GaVO4 [Cmcm]
functional: DFT (r2SCAN)
atomic volume: 11.4 Å³/atom

CaCo₄Be₂B₂ [#81]
functional: DFT (r2SCAN)
atomic volume: 10.8 Å³/atom

Be3ReN4 [P-43m]
functional: DFT (r2SCAN)
atomic volume: 8.9 Å³/atom

Si2(CN2)N2 [Aea2]
functional: DFT (r2SCAN)
atomic volume: 13.2 Å³/atom